DFT results

DFT (r2SCAN) run on MgZnO2 (space group C2/m), -3% biaxial strain in the (001) plane finished: maximum first-shell bond length around zinc = 2.157 Å, relative change in the (001) interplanar spacing = 2.030 %
DFT (PBEsol) run on monoclinic Sc3Te2S2 (space group C2/m, no. 12) finished: ΔEf = -1.62 eV per atom
PBEsol+D3(BJ) run on trigonal Cd5PbS3Se3 (space group P3m1, no. 156) (remark: doubtful: it includes the strain energy of another functional's geometry) finished: ΔEf = -0.49 eV per atom
DD-PBE0 run on trigonal InBN2 (space group P3m1, no. 156), constrained to the GaBN2 lattice finished: calculated Eg = 2.68 eV
DFT (LDA) run on monoclinic AgIrPt4Al8 (space group P2/m, no. 10) finished: density of electronic states g(E) within roughly 0.4 eV on either side of the Fermi level = 0.266 states/eV per atom
rev-vdW-DF2+SOC run on trigonal manganese disulphide (space group P-3m1, no. 164), (0001) biaxial strain, ε∥ = +3.6%, ε⊥ = 0 finished: total magnetic moment per atom = 0.97 μB/atom
PET-MAD-S 1.6+D3(BJ) (machine-learned potential) run on Lu3CuSiSe7 (space group P63) finished: atomic volume = 21.8 Å³/atom
SevenNet-l3i5 (machine-learned potential) run on tetragonal lithium tetrathioantimonate (space group I4/mmm, no. 139), under an applied pressure of 4.5 GPa finished: atomic volume = 16.5 Å³/atom